1. 2H-germanium, (10-11) facet, 10.7 Å thick hydrogen-passivated film: DFT-PBEsol electron affinity (EA) 3.75 eV